Calculated properties

Q: What does r²SCAN+U give for MgMn5O9F (P1)?
A: The elastic constant C24 is 8.3 GPa, the elastic constant C25 is 0.3 GPa, the elastic constant C26 is 2.5 GPa, the elastic constant C34 is 46.4 GPa, the elastic constant C35 is 7.7 GPa and the elastic constant C36 is 2.5 GPa.

Task: estimate the r²SCAN result for F6PdRhTl (P312).
Answer: average volume of thallium atoms by Bader partitioning 31.7 Å³, average volume of palladium atoms by Bader partitioning 15.8 Å³, average volume of rhodium atoms by Bader partitioning 12.1 Å³ and average volume of fluorine atoms by Bader partitioning 15.0 Å³

Task: estimate the r²SCAN result for C54 TiGe2 (Fddd).
Answer: Ti 3d partial density of states at the Fermi level per eV per Ti atom 0.68, Ge 4s partial density of states at the Fermi level per eV per Ge atom 0.015 and Ge 4p partial density of states at the Fermi level per eV per Ge atom 0.12

Task: estimate the r²SCAN result for Cl2Nd2O7Ta2 (C2/m).
Answer: unsigned quadrupole coupling constant (QCC) of Cl 6.73 MHz and highest NQR transition frequency for Cl 3.73 MHz

Task: estimate the HSE06 result for CsSb2TlZn2 (P-3m1).
Answer: calculated minimum vertical gap between the valence and conduction bands 1.04 eV, calculated E_g (with SOC) 0.54 eV and calculated E_g^dir (with SOC) 0.91 eV

Task: estimate the HSE06 result for CsF6MgTi (Imma).
Answer: calculated minimum vertical gap between the valence and conduction bands 3.24 eV

Task: estimate the r²SCAN+U result for FNa2NiO4P (P2_1/c).
Answer: energy above the convex hull 0.0 meV/atom and ρ 3.53 g cm⁻³

Task: estimate the r²SCAN result for Ge2LaPdSr (C2/m).
Answer: EFG V_zz (Sr) -2.26 ×10²¹ V/m², electric field gradient asymmetry η at the strontium nucleus 0.06, unsigned quadrupole coupling constant (QCC) of Sr 16.6 MHz, highest NQR transition frequency for Sr 2.77 MHz, EFG V_zz (La) -3.73 ×10²¹ V/m² and electric field gradient asymmetry η at the lanthanum nucleus 0.93

Q: What does r²SCAN+U+rVV10 give for Tl2CrCl6 (Fm-3m)?
A: The magnetization is 0.11 T and the degree of spin polarisation at the Fermi energy is 91 %.

Q: What does r²SCAN give for IInO8Sc2 (Cmmm)?
A: The 3d orbital population per Sc atom (occupied states) is 1.1, the barycentre of the filled part of the Sc 3d band referenced to the valence band edge E_v is -2.61 eV, the 5s orbital population per In atom (occupied states) is 0.5, the barycentre of the filled part of the In 5s band referenced to the valence band edge E_v is -5.05 eV, the 5p orbital population per In atom (occupied states) is 0.7 and the barycentre of the filled part of the In 5p band referenced to the valence band edge E_v is -3.37 eV.

Task: estimate the HSE06 result for Bi2Cs2Se5Zn (Pnma).
Answer: calculated minimum vertical gap between the valence and conduction bands 2.12 eV, calculated E_g (with SOC) 1.40 eV and calculated E_g^dir (with SOC) 1.47 eV

Q: What does r²SCAN give for BiIrMg2O8 (Cmmm)?
A: The real relative permittivity (n² − k²) at 633 nm is 6.7 and the imaginary part of the relative permittivity at 633 nm is 13.